C$_{2}$H$_{3}$P [Cmc2$_{1}$], external pressure of 3 GPa / rVV10 (remark: without LO-TO splitting) / highest optical phonon frequency at Γ: 2952 cm⁻¹
LaFeO$_{3}$ (lanthanum orthoferrite) [R$\bar{3}$c], +−+− spin arrangement / DFT-LDA / net spin moment: 0.00 μB per atom [experimental value: LaFeO3 (orthorhombic perovskite, Pnma): saturation moment per atom 0.0088 μB (single crystal, in a saturating field, weak ferromagnetic moment of canted antiferromagnet, bulk)]